First-principles data

N_{O}-Ti_{Hf} in baddeleyite-type hafnia (charge +2, spin 1/2, on the O site with 3 Hf at a mean 2.08 Å, about C1 symmetry, nucleus: Ti with 6 O at 1.92 to 2.26 Å and 1 N at 2.01 Å, part of the defect, 2.01 Å from the atom with the most spin) was studied in HSE06 (remark: transition-metal guests' couplings missed their lab check; much of the isotropic part may be the PAW potential's error; the orbital term is left out, and may be large), where its isotropic part of the ⁴⁷Ti hyperfine tensor equals 1.21 MHz.